Formula & Symmetry & System & Method & Remark & Result \\
\hline
SnNiTiS3 & - & Sn-site As (As_Sn) in a sheet, substituted fraction x = 1/6 & PET-OMat-S (machine-learned potential) & - & substitution energy 0.05 eV \\
K4HgP2 & R-3m & (11-20) surface, 8.4 Å film & r2SCAN meta-GGA & - & surface energy σ 0.34 J/m2 \\
tetragonal FeHf4 & I4/m & (100) facet, 11.5 Å thick film & MGGAC & - & total magnetic moment per atom 0.11 Bohr magnetons per atom \\
hexagonal InRuSc & P-62m & (10-10) facet, 10.9 Å thick film & r2SCAN meta-GGA & - & average distance from each atom to its closest neighbor 2.715 Å; film thickness (nucleus to nucleus) 9.687 Å; minimum interatomic distance 2.679 Å \\
cubic MoWTa2 & F-43m & - & HSE06 hybrid DFT & - & D(E) averaged from about 0.4 eV below to about 0.4 eV above EF 0.631 states/eV per atom \\
tetragonal Ni2UP2 & I4/mmm & (100) facet, 7.4 Å thick film & PBEsol+SOC & - & surface energy σ 2.10 J/m2 \\
monoclinic Al5PtCo2Ir2 & C2/m & neutral Al vacancy (V_Al) (next to 6 Al, 3 Co, 3 Ir and 2 Pt), 30-atom host supercell, chemical potentials taken from the elemental phases & r²SCAN+SOC & doubtful: it includes the strain energy of another functional's geometry & E_f 2.60 eV \\
monoclinic Ag4Mg7Ca3 & C2/m & Mg-site In (In_Mg) (site 2 of 4), substituted fraction x = 1/21 & DFT (PBEsol) & - & substitution energy -0.39 eV \\
Ca3Pt4Ga2 & C2/m & (010) surface, 4.2 Å film & r2SCAN meta-GGA & doubtful & D(E) averaged from about 0.2 eV below to about 0.2 eV above EF 0.435 states/eV per atom \\
monoclinic Hf2GeSiO8 & C2 & Hf-site Zr (Zr_Hf) (site 1 of 2), substituted fraction x = 1/4 & r2SCAN meta-GGA & - & cell length a 6.770 Å; b 10.48 Å; unit-cell edge length c 4.787 Å; mean dopant-site bond length (CN = 8) 2.210 Å; ΔV_atom/V_atom 0.587 % \\
YMnFeSi2 & I-4m2 & (100) surface, 3.8 Å film & DFT (PBEsol) & - & surface energy σ 2.21 J/m2 \\
Co2AgAl & P3m1 & (11-20) surface, 4.0 Å film & HSE06 hybrid DFT & doubtful: it includes the strain energy of another functional's geometry & surface energy σ 1.43 J/m2 \\